Calculated properties

| formula | space group | system | method | phonon frequency below which 50% of the heat is carried for a grain size of 100 nm [cm-1] | phonon frequency below which 90% of the heat is carried for a grain size of 100 nm [cm-1] |
|---|---|---|---|---|---|
| YbBi2O4Br | P4/mmm, No. 123 | 600 K | r²SCAN | 67 | 334 |
| ordered Mg0.75Cd0.25O | Cmmm, No. 65 | 600 K | r²SCAN | 119 | 388 |
| ZnBeSe2 | P-4m2, No. 115 | 300 K | r²SCAN | 82 | 162 |
| barium aluminosilicate (BaAl2Si2O8) | P21/c, No. 14 | 600 K | r²SCAN | 59 | 436 |
| monoclinic GeAs | C2/m | at 600 K | r2SCAN+rVV10 | 62 | 113 |
| SrFe3O(PO4)3 | P21/m, No. 11 | 300 K | r2SCAN+U | 66 | 218 |
| antimony telluride (Sb2Te3) | P-3m1, No. 164 | 300 K | r2SCAN+rVV10 | 38 | 114 |
| YAcO2Se | P4mm | at 600 K | r²SCAN | 60 | 218 |
| Co2MnSe4 | Fd-3m, No. 227 | 600 K | r²SCAN | 61 | 143 |
| strontium tantalum oxynitride (SrTaO2N) | Cc, No. 9 | 300 K | r²SCAN | 129 | 398 |
| cobalt carbonate (CoCO3) | Pnma, No. 62 | 600 K | r2SCAN+U | 98 | 247 |
| barium aluminum tantalate (Ba2AlTaO6) | Fm-3m, No. 225 | 600 K | r²SCAN | 90 | 341 |